Computed values

The band of the Hf-O stretch of OH bonded to Hf (mixed with the motion of the slab's own bonds; the highest in wavenumber of 3 such; one mode per cell) at the reacting site before the step Hf-O-H* + ZrCl4 → Hf-O-ZrCl3* + HCl (earlier: HfCl4 binds at O-H and loses Cl as HCl, then H2O replaces the grafted group's Cl with OH, releasing HCl (three times)) on alpha-cristobalite SiO$_{2}$ (101) surface carrying 4.9 × 10¹⁴ single silanols/cm² (A$_{cell}$ = 1.6 nm²) was studied in rev-vdW-DF2, where its average length of the bonds undergoing the stretching vibration equals 1.925 Å.
the first transition state in the aqueous oxidation of the Si-Si bond of Si(SiH3)(CH3)(OH)-SiH3 (a cluster model of silicon with carbon) by HO2⁻ (3 further explicit waters, etchant at 1 mol/L, multistep oxidation; at this point: Si-O forms) was studied in ωB97M-V/SMD//B3LYP-D4, where its Wiberg bond order between the central Si and the leaving Si equals 0.94, its central Si atomic charge (IAO) equals 0.90 e, its leaving-silicon IAO charge equals 0.34 e and its Wiberg bond index of the forming Si–O bond equals 0.17.
Within r2SCAN+rVV10 + harmonic transition-state theory on rescaled r2SCAN geometries and vibrations, interstitial Ar diffusion in Al$_{3}$Sc (scandium trialuminide) (Pm$\bar{3}$m) (at rest Ar takes a site of Al and pushes that atom out, under 1 bar of Ar, as if the solution stayed dilute and no compound formed) (remark: not checked against measurements; the small cell strains the interstitial, raising its energy) is found to have a log10 permeability in atoms/(m·s) at 100 °C of -116.9, a log10 permeability in atoms/(m·s) at 400 °C of -57.7 and a log10 permeability in atoms/(m·s) at 800 °C of -30.3.
An I atom (bonded to Hf, and to 3 Mo of the surface) of intact adsorbed HfI4 on p(2×1)-O/Mo(110) (0.5 ML, threefold hollow) (adsorbate coverage of 0.89 per nm²) was studied in PBEsol ΔSCF on r2SCAN+rVV10 geometries (remark: not checked against measurements), where its I 3d5/2 core-level shift (CLS) from I bound to Hf in gas-phase HfI$_{4}$ after conversion to the vacuum scale by adding the adsorbate-free surface's work function equals -1.30 eV.
oxygen vacancy in amorphous In–Zn–O (In:Zn = 1:3) was studied in DD-PBE0 (remark: a learned potential made the glass; not checked against measurements; some of its traps are shallow in r2SCAN, and may ionise in a larger cell), where its standard deviation over samples of the +2/0 transition level, between each charge's most stable site equals 0.19 eV.
one V atom on suspended single-layer 1H-MoSe$_{2}$ with two vertically aligned Se vacancies, one per face was studied in HSE06+rVV10 on r2SCAN+rVV10 geometries (remark: the same calculation in r2SCAN+rVV10 missed its lab check), where its binding strength at the deepest site, measured from the isolated atom (positive if bound) equals 3.60 eV, its transition-state energy for penetration relative to the free atom equals -1.76 eV, its energy of the lowest-energy site referenced to the adatom on the pristine sheet equals -1.99 eV and its saddle-point energy for permeation through the sheet, relative to an adatom on the pristine sheet equals -0.16 eV.
Within r2SCAN+rVV10//rev-vdW-DF2, SiHI$_{3}$(ads) → SiI$_{3}$(ads) + H(ads) on Ni-terminated δ-Ni$_{2}$Si(100) (axes b < a < c) (remark: the same calculation in rev-vdW-DF2 missed its lab check; it probably has a faster way to split) is found to have an activation energy (E$_{a}$) relative to the adsorbed reactant state of 0.02 eV and an apparent activation energy relative to the gas-phase reactant of -2.59 eV.
Within harmonic transition-state theory on RPBE//rev-vdW-DF2, the reaction HCO* → CH* + O* on Si-terminated tetragonal WSi2(112) (remark: the surface itself rearranges) is found to have a 300 °C reverse rate constant per site at unit coverages, log10(k/s⁻¹) of -4.6.
Within r²SCAN, Si on Ga's site next to interstitial O in InGaZnO4 (P2/m) (Ga and Zn ordered in rows, charge -1, on the O site with 2 Ga at 1.89 to 1.90 Å and 2 Zn at 1.99 to 2.34 Å) (remark: such values missed their lab check) is found to have an initial-state ΔBE(O 1s) vs. defect-free crystal (single atom at r = 1.1 Å from defect center) of -1.27 eV, an initial-state ΔBE(O 1s) vs. defect-free crystal (single atom at r = 1.3 Å from defect center) of -1.63 eV, an initial-state ΔBE(O 1s) vs. defect-free crystal (single atom at r = 2.3 Å from defect center) of 0.01 eV, an initial-state ΔBE(O 1s) vs. defect-free crystal (single atom at r = 2.4 Å from defect center) of -0.75 eV, an initial-state ΔBE(O 1s) vs. defect-free crystal (single atom at r = 2.6 Å from defect center) of -0.59 eV and an O 1s binding energy shift from the defect-free crystal in the initial-state approximation, for one atom 3.0 Å from the defect centre (lower value of 2 site types at this distance) of -0.87 eV.
Within DD-RSH-CAM, a Cu-for-Be substitution in wurtzite beryllium oxide (remark: this method missed its lab check on levels) is found to have a no-phonon line energy for hole trapping by the defect in charge state -1 of 6.60 eV, a reorganisation energy λ for hole capture by a centre of charge -1 of 1.12 eV, an avg. phonon energy (h⁺ capture at q = -1) of 113 meV, a lower bound on the Huang–Rhys factor S for hole capture in charge state -1 of 9.9, a classical barrier for nonradiative hole capture in charge state -1 of 6.70 eV and a peak emission energy E$_{em}$ for hole capture at charge -1 (if radiative) of 5.48 eV.
Within LC-ωPBE-D3(BJ)/SMD//B3LYP-D4, the attack of HCl in water that splits the In–O bond of the anionic indium silicate model cluster [In(OH)$_{3}$–OSi(OH)$_{3}$]⁻ (explicit solvation by 3 extra waters, 1 molar etchant in preassociated form, bond from metal to entering group formed first) (remark: this method missed its lab check; the metal has fewer neighbors than in many solids, so may react far more easily than its film; the metal may hold too few waters; ωB97M-V's barriers on metals are below measured ones; forms with a further bridge, which can be much lower, were left out) is found to have a Gibbs free energy of activation ΔG‡ at 25 °C for the greatest climb from the reactants or any previously reached minimum of 31.5 kJ/mol and a log10 of the Eyring rate constant per bond (s⁻¹) at 25 °C and 1 M preassociated etchant of 7.3.
Within HSE06 on r2SCAN+rVV10 geometries, a 180° domain wall on (21$\bar{3}$0) in wurtzite-type GaN containing a Ga vacancy (IDB* domain wall, kink-to-kink distance 2½ cells, step carried by the kinks already present, charge state q = -3, planar defect density of 1 per 87 Å² of wall) (remark: not checked against measurements; uncorrected for its images' field, which can attract the wall) is found to have a domain-wall step barrier through the defect, easier direction of 0.383 eV, an energy barrier for the DW to step through the point defect, hard direction of motion of 0.387 eV, a maximum cumulative energy rise as the domain wall passes the defect, easier direction of 1.719 eV and an overall activation energy for the domain wall to cross the defect, harder direction of 1.922 eV.
gaseous SiCl3(OSiH3)⁻ (doublet, anion of: trichloro(siloxy)silane) was studied in ωB97X-D3(BJ), where its shortest central atom–ligand distance d(Si–Cl) equals 2.120 Å, its maximum Si–Cl distance (central atom to ligand) equals 2.303 Å, its center-to-ligand Si-O separation equals 1.659 Å, its smallest Cl-Si-Cl angle (at the central atom) equals 97 degrees, its largest Cl-Si-Cl angle (at the central atom) equals 158 degrees and its smallest Cl-Si-O angle (at the central atom) equals 94 degrees.
Within r2SCAN + one-dimensional multiphonon theory with HSE06 coupling, a Tc-for-Hf substitution in monoclinic hafnium oxide (P2$_{1}$/c) (M$_{tot}$ = 3 μ_B at q = 0, M$_{tot}$ = 2 μ_B at q = -1) (remark: depends on where the coupling is taken; such values missed their lab check badly, and real capture can be far faster) is found to have an electron capture cross-section σ$_{n}$ at 300 K via direct multiphonon emission, defect charge q = 0 before capture of 6.8e-15 cm².
Within r²SCAN, Ni substituting for Al at the Σ5 (210)[001] symmetric tilt grain boundary in CsCl-type NiAl (2.73 solute atoms per nm²) is found to have a nearest-neighbour Ni–Ni spacing (minimum) of 2.51 Å, a shortest nickel-aluminum distance of 2.60 Å, a net Bader charge of the Ni solute atom of -0.61 e and an extra boundary-normal displacement of the grains compared with the clean boundary (positive = expansion) of -0.07 Å.
the gas-phase dissociative electron attachment e⁻ + GeCl2(NMe2)2 → GeCl(NMe2)2⁻ + Cl was studied in r2SCAN-D4//ωB97X-D3(BJ) (remark: not checked against measurements), where its 0 K thermochemical limit for the reaction equals 1.62 eV.
Within DD-r2SCAN, a Ru-for-Zr substitution in monoclinic zirconia (M$_{tot}$ = 3 μ_B at q = +1, M$_{tot}$ = 2 μ_B at q = 0) (remark: the host also self-traps holes; such values missed their lab check) is found to have an emission FWHM at 0 K for hole capture in charge state 0 of 0.51 eV.
Within transition-state theory on optB88-vdW//r2SCAN+rVV10 (no better than guessing on published processes), the initial uptake of bis(ethylcyclopentadienyl)ruthenium after the inhibitor butanethiol (100 Pa; a full layer wherever it stays) on wurtzite CoO(0001) with 5.7 bridging OH per nm² (a model of cobalt's native oxide) versus methylated amorphous SiO2 (a model of SiOCH), with 2.8 Si-CH3 and 1.4 OH per nm² (precursor gas at 10 Pa) (remark: r2SCAN+rVV10 missed its lab check on sticking probabilities; first steps on ideal surfaces, not a film's selectivity; one patch of a glass that a learned potential made; the limits are for a further step that takes 1 s or no time; the slab may have a lower form; this approach missed its lab check on selectivity; this method nearly closes the oxide's gap; uptake on SiOCH may be too high; uptake on oxidised Co may be too low) is found to have a lower bound of log10 of the oxidized-Co-to-SiOCH uptake-rate ratio at 150 °C of -62.7 and an upper limit of log10 of the uptake rate on oxidised Co over that on SiOCH at 150 °C of -59.0.
Within r2SCAN+rVV10, SF$_{4}$ on a (2×2)-O overlayer at hcp hollows on Ru(0001), θ_O = 1/4 ML (molecular adsorption, coverage 0.99 nm⁻²) (remark: not checked against measurements; at best metastable, as a reacted form is lower in r2SCAN+rVV10; a bond of the surface opens) is found to have an adsorption energy, negative when adsorption is favourable of -0.93 eV.
the reactant complex of the gas-phase ligand exchange Ir(acac)(CO)2 + BH3 → IrH(CO)2 + BH2OC(CH3)(CHC(CH3)(O)) (singlet; acac: acetylacetonate) was studied in ωB97X-D3(BJ), where its B-O bond distance (bond that forms during the reaction) equals 3.21 Å and its Mayer bond order of the B–O bond formed in the reaction equals 0.00.
Within r²SCAN, a Ga atom (bonded to 5 O at 1.86 to 2.12 Å) in amorphous In-Ga-Zn oxide (In:Ga:Zn = 3:1:2) (defect-free, quenched sample 6) (remark: such values missed their lab check; a learned potential made the glass; the sign means little, as η is near 1) is found to have a ⁷¹Ga quadrupolar coupling constant C_Q of 9.4 MHz and a η (EFG) of 0.90.
complex of one oxygen vacancy and 2 hydrogen atoms near the a-HfO$_{2}$/a-In$_{3}$GaZn$_{2}$O$_{8}$ interface (within non-crystalline HfO$_{2}$, 0.1 Å from interface no. 1) was studied in HSE (remark: one site in one model; a lower structure may be missing; the passivant doesn't stay bonded at the defect; a nearby site is lower; a lower state of another sort isn't counted; not checked against measurements), where its binding energy against dissociation into 2 free H atoms (positive = bound), at E$_{F}$ = E$_{V}$ of amorphous In$_{3}$GaZn$_{2}$O$_{8}$ equals 9.57 eV, its total binding energy with respect to 2 isolated H atoms (positive = stable), Fermi level at the middle of the a-In$_{3}$GaZn$_{2}$O$_{8}$ band gap equals 7.31 eV and its total energy gain from adding 2 free H atoms, with the Fermi level at the bottom of the conduction band of amorphous In$_{3}$GaZn$_{2}$O$_{8}$ equals 5.05 eV.
Within detailed balance with unit sticking on optB88-vdW//rev-vdW-DF2, adsorbed (CH$_{3}$)$_{3}$CNH$_{2}$ on Si-terminated tetragonal MoSi$_{2}$(112) (remark: the same calculation in rev-vdW-DF2 missed its lab check on binding energies) is found to have a log10 k$_{des}$(200 °C) in s⁻¹ of 3.3, a log10 k$_{des}$(300 °C) in s⁻¹ of 5.6 and a log10 k$_{des}$(400 °C) in s⁻¹ of 7.3.
An O atom (bonded to 2 Si at 1.56 to 1.75 Å with an angle of 136°; 2.3 Å from the defect's centre; 3.1 Å into the amorphous SiO2 from the interface) at interstitial H (charge -1; 4.5 Å into the amorphous SiO2 from the interface) in a stack of SiO$_{2}$ film on the Si(001) substrate in model 3 was studied in HSE (remark: one small model of the interface), where its IAO atomic charge of oxygen in the electronic ground state equals -0.94 e.
Within rev-vdW-DF2, solid W(C12H18)(CO)3 (C12H18 has SMILES Cc1c(C)c(C)c(C)c(C)c1C) (molecular crystal, space group Pbca, 8 formula units per primitive cell, hypothetical packing copied from the Cr analogue) (remark: this method missed its lab check on differences between like compounds; this functional's sublimation energies depend on the pseudopotentials) is found to have an E$_{sub}$ (no ZPE or thermal corrections) of 132.9 kJ/mol, an enthalpy of sublimation at 298 K, estimated as the static sublimation energy minus 2RT of 127.9 kJ/mol, an energy required to separate the crystal into isolated molecules frozen at their crystal geometry of 136.2 kJ/mol and an energy change on relaxing an isolated molecule from its crystal geometry of -3.3 kJ/mol.
Within r2SCAN+rVV10, Si(OEt)4 adsorbed on bare Ir(111) (molecular adsorption, coverage 0.98 nm⁻²) is found to have a net Bader charge of the adsorbate of 0.02 e and a Φ(with adsorbate) − Φ(without adsorbate) of -1.45 eV.
Within a collision-limit estimate on ωB97M(2)//PBE0-D3(BJ) with Lindemann falloff, the gas-phase reaction Al(CH3CH2CH2CH2)(CH3)2 → Al(C2H4)(CH3)2 + C2H5 (remark: not checked against measurements) is found to have a log10(k$_{max}$ / s⁻¹) at 300 °C in 100 Pa N$_{2}$, with k$_{max}$ an upper bound on the rate constant of -9.1.
Within r2SCAN+rVV10, polar o-phase (Pca21) Hf$_{0.5}$Zr$_{0.5}$O$_{2}$ containing uncompensated O vacancies at a site concentration of 3.12% (biaxially strained (0%) (001) film, one Hf$_{16}$Zr$_{16}$O$_{62}$ special quasi-random supercell, monodomain state, direction 1 the long axis and direction 3 the polar axis, with P measured from fluorite) (remark: not checked against measurements) is found to have a d$_{33}$,f along the film normal of -5.23 pm/V.
O penetration into Ta(110) (1.6 O/nm², most stable site at depth ≤ 2.15 Å → most stable site at 2.15–4.3 Å depth) was studied in BEEF-vdW + harmonic transition-state theory on rescaled rev-vdW-DF2 geometries and vibrations, where its log₁₀(k/s⁻¹) at 200 °C equals 4.3, its log₁₀(k/s⁻¹) at 300 °C equals 5.8 and its log₁₀(k/s⁻¹) at 400 °C equals 6.8.
the aqueous cleavage of the In-O bond of In(OH)2(H2O)-OGa(OH)2(H2O) (a cluster model of an oxide of In, Ga, Zn or Sn, such as IGZO or ITO) by oxalic acid (plus 3 explicit H2O, etchant conc. 1 M, route beginning with attachment of the incoming group to the metal) was studied in ωB97M-V/SMD//B3LYP-D4 (remark: this method missed its lab check; includes the metal's uptake of water; the metal may hold too few waters; forms with a further bridge, which can be much lower, were left out), where its electronic energy change on forming the reactant complex from the isolated reactants equals -81.9 kJ/mol, its electronic energy of the first transition state (In-O bond formation) relative to the separated reactants equals -67.3 kJ/mol, its electronic energy of INT1 (scissile bond intact, new group other than water bound to the metal) relative to the isolated reactants equals -125.0 kJ/mol, its ΔE$_{elec}$ (separated reactants → Int2, bond intact, new metal-bound group other than H2O) equals -174.3 kJ/mol, its ΔE$_{el}$ of the In–O bond-breaking transition state TS3 vs. separated reactants equals -110.2 kJ/mol and its electronic energy of the product complex relative to the isolated reactants equals -129.4 kJ/mol.
Be on C's site in 4H-SiC (P63mc) (on the quasi-cubic site of C, net spin 2 μB at charge +2 and 3 μB at charge +1, in a metastable form at charge +2) was studied in DD-r2SCAN (remark: it has rearranged away from the named sites; one charge is never the lowest (negative U)), where its mass-weighted lattice relaxation ΔQ between the +2 and +1 charge states equals 6.01 amu^½ Å and its maximum atomic displacement between charge states +2 and +1 equals 1.81 Å.
Within r2SCAN+rVV10 with PBEsol's Born charges and ε∞, perovskite-type SrTiO$_{3}$ ((001) film clamped to the lattice of SrVO3, space group I4cm, pseudocubic axes a ≤ b, single domain at 0 K and fixed strain) (remark: this method missed its lab check; the cell is polar, so this may be a frozen ferroelectric's response; omits the quantum motion that keeps real SrTiO3 non-polar) is found to have a ΔD/(ε$_{0}$ ΔE) normal to the film between E = ±1 MV/cm of 61.6, a field-induced polarization perpendicular to the film at 1 MV/cm, for the stiffer field polarity of 4.26 μC/cm² and an out-of-plane energy storage density at 1 MV/cm (stiffer polarity) of 2.04 J/cm³.